Simulation summary

compound  symmetry  theory  result
Ba$_4$PdIn  P2$_1$/m  r2SCAN meta-GGA  mean Bader charge (Ba) 0.94 e; mean Bader charge (Pd) -1.74 e; mean Bader charge (In) -2.02 e
BaPa2S6  P-31m  r2SCAN+rVV10  nearest neighbours (Pa–S) 2.64 Å; nearest neighbours (Ba–S) 3.17 Å
Rb$_2$KWF$_6$  Fm$\bar{3}$m  r2SCAN+U  energy above hull 10 meV/atom; density 4.48 g/cm³
K$_2$ReO$_4$  C2/m  r2SCAN shifted to the HSE06 gap  calculated onset above band gap 0.13 eV; onset of direct absorption at 10 per μm 2.48 eV; direct absorption at 589 nm 0.00 per μm; efficiency of an ideal solar cell 0.5 μm thick by direct absorption 9.4 %
Ba$_3$Pt$_2$Zn$_2$As$_4$  P$\bar{3}$m1  r2SCAN+rVV10  plasma frequency 3.28 eV; rms Fermi velocity 4.36 ×10⁵ m/s; resistivity times mean free path 27.9 ×10⁻¹⁶ Ω m²; lowest plasma frequency 0.29 eV; highest plasma frequency 4.02 eV; resistivity times mean free path along best axis 18.8 ×10⁻¹⁶ Ω m²
CrAu$_6$Ga  Fmmm  r2SCAN meta-GGA  states at the Fermi level 0.34 per eV per atom
BaCa$_2$S$_3$  P$\bar{3}$m1  r2SCAN+rVV10  mean electron mass 0.45 m_e
CaY$_2$Zn$_3$  P4/mmm  r2SCAN meta-GGA  unscreened plasma energy of free electrons 4.03 eV; least unscreened plasma energy over polarisations 3.40 eV; lowest plasmon 12.43 eV; plasmonic quality −ε1/ε2 at 633 nm 0.22; sunlight absorbed by an opaque piece 44 %; daylight through a 10 nm film 34 %
Ca$_5$CrN$_5$  C2/m  r2SCAN shifted to the HSE06 gap  calculated onset above band gap 0.19 eV; onset of direct absorption at 10 per μm 0.83 eV; direct absorption at 589 nm 16 per μm; efficiency of an ideal solar cell 0.5 μm thick by direct absorption 16.3 %
AgHg$_2$PaBr$_6$  P$\bar{3}$m1  r2SCAN+rVV10 shifted to the HSE06 gap  refractive index at long wavelengths 2.14; electronic permittivity 4.57; refractive index at 589 nm 2.38; birefringence at long wavelengths 0.063; birefringence at 589 nm 0.071; onset of direct absorption at 1 per μm 1.93 eV
Ca$_3$Co$_2$O$_7$  Cc  r2SCAN+U  nearest neighbours (Co–O) 1.75 Å; nearest neighbours (Ca–O) 2.25 Å
C$_{16}$H$_{14}$Br$_2$N$_2$  P2$_1$/c  r2SCAN+rVV10  field gradient Vzz (N) -9.34 ×10²¹ V/m²; field gradient's asymmetry (N) 0.31; quadrupole coupling size (N) 4.61 MHz; highest NQR line (N) 3.82 MHz; field gradient Vzz (Br) 72.8 ×10²¹ V/m²; field gradient's asymmetry (Br) 0.11
BaYPt  P4/nmm  r2SCAN meta-GGA  plasma frequency 3.11 eV; rms Fermi velocity 3.21 ×10⁵ m/s; resistivity times mean free path 17.2 ×10⁻¹⁶ Ω m²; lowest plasma frequency 3.01 eV; highest plasma frequency 3.31 eV; resistivity times mean free path along best axis 14.9 ×10⁻¹⁶ Ω m²
SrPb$_2$S$_3$  Immm  r2SCAN + SOC  r2SCAN gap with the coupling 1.10 eV
rhombohedral PuLi₂RbI₆  No. 146  r2SCAN+rVV10  sizes of spin moments (with spin-orbit coupling, Pu) 4.76 μB; net spin moment (with spin-orbit coupling) 4.87 μB per formula unit
Ta$_2$Ni$_9$Sn  P4/mmm  r2SCAN meta-GGA  electrons per atom (filled shells, Ta 5d) 4.1; band centre from the Fermi level (filled shells, Ta 5d) -4.09 eV; electrons per atom (filled shells, Ni 3d) 8.8; band centre from the Fermi level (filled shells, Ni 3d) -2.64 eV; electrons per atom (filled shells, Sn 5s) 1.4; band centre from the Fermi level (filled shells, Sn 5s) -8.90 eV